Calculations on cubic F6PbTi (space group Fm-3m, No. 225) ([001] axis strained uniaxially by -3%) with MACE-MPA-0+D3(BJ) (machine-learned potential) yield a volume of 20.3 Å³ per atom.
Calculations on cubic MgNY3 (space group Pm-3m, No. 221) with PBEsol yield a volume of 22.4 Å³ per atom.
With r2SCAN, we obtain for cubic IrSr2 (space group Fm-3m, No. 225) a volume of 31.3 Å³ per atom.
With PET-MAD-S 1.6 (machine-learned potential), we obtain for tetragonal Br4Fr5H (space group I4/m, No. 87) a volume of 46.7 Å³ per atom.